Computed values

When gaseous Ru(NH2)(hfac)(CO)2⁺ (doublet, cation of: amidodicarbonyl(hexafluoroacetylacetonato)ruthenium) is calculated with ωB97X-D3(BJ), the q$_{Hirshfeld}$(Ru) is 0.59 e, the net charge on the amido ligand from Hirshfeld population analysis is 0.17 e, the Hirshfeld charge on the hexafluoroacetylacetonato ligand is -0.08 e, the least positive net Hirshfeld charge on one coordinated CO is 0.15 e, the maximum Hirshfeld partial charge among the CO ligands is 0.17 e and the Hirshfeld spin population ρ$_{spin}$(Ru) is 0.29.